Simulation summary

Formula & Space group & Case & Method & Remark & Result & experimental value \\
\hline
La2NiIr & Cm & - & HSE06 hybrid DFT & - & calculated electronic band gap 0.0 eV & - \\
hexagonal Zn3PtMg3Ge2 & P-62m & - & DFT-LDA & - & formation energy from the elements -0.3 eV atom⁻¹ & - \\
tetragonal Co2MoB2 & I4/mmm & on the lattice of NbCo2B2 & LDA (VWN) & - & near-Fermi-level density of states (DOS, window half-width ≈ 0.2 eV) 0.665 states/eV per atom & - \\
rhombohedral AlOsCl6 & R-3m & - & DFT (PBEsol) & not the ground state & Γ-point frequency of the computational cell's topmost phonon branch 396.0 cm-1; maximum local spin moment 0.633 Bohr magnetons & - \\
monoclinic SiO2 & C2 & +1.5% uniaxial strain along [100] & r2SCAN meta-GGA & - & minimum optical phonon frequency ω_min at the Γ point (imaginary modes negative) 53.84 cm-1; direction-averaged optical dielectric constant 1.974; directionally averaged long-wavelength refractive index 1.405 & unstrained SiO2 (phase not stated): electronic permittivity = 2.37; unstrained SiO2 (α-quartz, P3121): refractive index = 1.5442 (at 589.2 nm) \\
monoclinic ordered GaTe0.25Se0.25S0.5 & Cm & +2% biaxial strain in the (100) plane & r²SCAN+D3(BJ) & - & mean atomic volume 26 A^3/atom & - \\
K5AuO2Te & P4/mmm & - & HSEsol & - & calculated E_g^dir 2.622 eV & - \\
tetragonal AgPt8 & I4/mmm & - & r²SCAN+D3(BJ)-ATM+SOC & - & formation energy from the elements 0.0 eV atom⁻¹ & - \\
trigonal LaLi2KP2 & P-3m1 & - & DFT-LDA & - & mean atomic volume 22 A^3/atom & - \\
monoclinic GaIn2Cd3P3Se3 & Cm & - & HSE06 hybrid DFT & - & minimum optical phonon frequency ω_min at the Γ point (imaginary modes negative) 48.08 cm-1 & - \\
orthorhombic W2HfN & Cmmm & - & r2SCAN meta-GGA & - & formation energy from the elements -0.3 eV atom⁻¹ & - \\
orthorhombic NiIrSi2 & Pmn2_1 & - & PET-OMat-S (machine-learned potential) & - & mean atomic volume 14 A^3/atom & - \\
Mg4GeSe3S2 & Cm & - & WC & - & reciprocal of the direction-averaged inverse hole effective mass 0.210 m₀ & - \\
monoclinic LiSc2 & P2_1/m & - & r2SCAN meta-GGA & - & mean atomic volume 23 A^3/atom & - \\
wurtzite ZnTe & P63mc & at 1 GPa & r2SCAN meta-GGA & - & lattice parameter a 4.285 angstrom; lattice constant c 7.052 angstrom; theoretical density 5.715 g/cm³; average distance from each atom to its closest neighbor 2.630 angstrom; minimum distance from Zn to its nearest neighbors 2.630 angstrom; maximum first-shell Zn–neighbour separation r_max 2.635 angstrom & ZnTe (F-43m) at ambient pressure: density = 5.64 g/cm³ (300 K); ZnTe (wurtzite, P63mc) at ambient pressure: a = 4.31, c = 7.09 Å (298 K) \\
tetragonal NiZr4Ge & I422 & - & r²SCAN+rVV10 & - & near-Fermi-level density of states (DOS, window half-width ≈ 0.2 eV) 1.090 states/eV per atom & - \\